We ran r2SCAN meta-GGA on TbCuGe in #194 (spin-paired calculation) and found that its shear modulus is 61.9 GPa and its Young's modulus is 153 GPa.